DFT results

[PBEsol] rhombohedral GaAlAs2 (R-3m, no. 166): mean atomic volume = 18.5 Å³ per atom